Compound & Space group & Method & Remark & Result \\
\hline
Au6Sn2Bi3Sb & Amm2 & DFT (PBEsol) & - & mean density of states in a window of roughly ±0.4 eV centred on E$_{F}$ 0.444 states/eV per atom; Voigt–Reuss–Hill shear modulus 17.78 GPa; Hill-averaged Young's modulus 49.87 GPa; maximum zone-centre vibrational frequency of the computational cell 135.9 cm-1; enthalpy of mixing ΔH$_{mix}$ from the I4/mmm end members Au$_{3}$SnSb$_{2}$ and Au$_{3}$SnBi$_{2}$ 3.068 meV/atom; isotropic Poisson ratio (VRH) 0.402 \\
SrRu$_{2}$GeAs & No. 107 & hybrid DFT (HSE06) & - & mean density of states in a window of roughly ±0.4 eV centred on E$_{F}$ 0.346 states/eV per atom \\
Sc2CdGa & Immm & DFT (r2SCAN) & - & mean density of states in a window of roughly ±0.4 eV centred on E$_{F}$ 0.652 states/eV per atom \\
Cu$_{3}$NiAl$_{8}$ & No. 221 & MS-B86bl & doubtful & mean density of states in a window of roughly ±0.4 eV centred on E$_{F}$ 0.280 states/eV per atom \\
Sc$_{3}$HfZr$_{2}$Ni$_{6}$ & No. 12 & optB88-vdW & - & mean density of states in a window of roughly ±0.4 eV centred on E$_{F}$ 0.888 states/eV per atom \\
B2 TiCo & No. 221 & MS2 & - & mean density of states in a window of roughly ±0.4 eV centred on E$_{F}$ 0.667 states/eV per atom; spin polarisation in the vicinity of the Fermi level 61.64 %; largest local spin magnetic moment μ$_{spin}$ 1.299 μ_B \\
W$_{3}$ZrTi$_{2}$N$_{6}$ & No. 123 & r2SCAN+SOC & - & mean density of states in a window of roughly ±0.4 eV centred on E$_{F}$ 0.512 states/eV per atom \\
Ti$_{2}$ZrVGe$_{2}$ & No. 115 & TM & - & mean density of states in a window of roughly ±0.4 eV centred on E$_{F}$ 0.820 states/eV per atom; enthalpy of mixing ΔH$_{mix}$ from the P4/nmm end members TiVGe and TiZrGe 35.06 meV/atom \\